Simulation summary

At the RPBE//r2SCAN+rVV10 level, the etch step (*O)2SiF2 + HF(g) + NH3(g) → (*O)SiF3 + *OH + NH3(g) (HF breaking the Si-O back bond, with NH3 as the proton's relay) on amorphous SiO2 slab with an areal density of 4.1 OH per nm² (site with one Si atom initially bonded to two F (1.58, 1.58 Å) and two O (1.59, 1.61 Å), 1.45 nm² surface cell) (remark: not checked against measurements; a better way to the gas may need less; one patch of a glass that a learned potential made; one site of one small amorphous model; the product is barely a minimum; the reference surface relaxed to a lower form; the surface is metastable, as it has a lower form) shows a desorption energy (E_des) of the gas-phase product of 0.38 eV.

According to rev-vdW-DF2//r2SCAN+rVV10, the etch step *Ge + *OH + HBr(g) → *Ge-Br + H2O(g) (HBr turning OH into H2O; once the site has reacted with 1 HBr) on bare rutile GeO2(110) (1.07 nm² cell) (remark: not checked against measurements; a better way to the gas may need less; sensitive to the slab's thickness) has a desorption energy of the gas-phase product of 2.00 eV.

At the HSE06-D3(BJ)//r2SCAN+rVV10 level, the etch step (*N)2(*NH)SiCl + HF(g) + H2O(g) → (*N)2SiClF···*NH2 + H2O(g) (HF adding across the Si-N back bond (to *NH), with H2O as the proton's relay) on β-Si3N4(0001) with 6.0 × 10¹⁴ NH2/cm² and 6.0 × 10¹⁴ NH/cm² (1.50 nm² surface cell) (remark: not checked against measurements; includes a rearrangement after desorption; other bonds change too) shows a desorption energy of the gas-phase product of -1.14 eV.

According to r2SCAN+rVV10, the reaction O-H* + O-AlMeCl* → (O)2AlCl* + CH4 (later ligand exchange; following O-H* + AlMe2Cl → O-AlMeCl* + CH4; the grafted Al is bonded to one O and one OH of the surface) on hydroxylated h-La2O3(0001) with 10.0 OH/nm² (1.20 nm² surface cell) (remark: not checked against measurements; includes a rearrangement after desorption) has an E_des of the gaseous product of -0.44 eV.

At the HSE06-D3(BJ)//r2SCAN+rVV10 level, the etch step *Ga + *OH + HBr(g) → *Ga-Br + H2O(g) (HBr turning OH into H2O) on slab of GaN(0001) passivated with OH on ¾ of its uppermost Ga atoms and H2O on the remaining ¼ (1.05 nm² surface cell) (remark: not checked against measurements; a better way to the gas may need less; other bonds change too; the polar slab has an unscreened field; the surface is metastable, as it has a lower form) shows a desorption energy (E_des) of the gas-phase product of 0.12 eV.